alpha-Al2O3 in R-3c, interstitial W, charge +1, spin 1/2, about Ci symmetry, nucleus: Al with 6 O at 1.83 to 1.98 Å, 3.68 Å from the atom with the most spin, mean of 2 alike
functional: DFT-HSE06
remark: the isotropic part lacks core polarization
smallest-magnitude principal value of the ²⁷Al hyperfine tensor: 9.43 MHz
intermediate-magnitude principal value of the ²⁷Al hyperfine tensor: 9.50 MHz
largest-magnitude principal component of A(²⁷Al): 12.0 MHz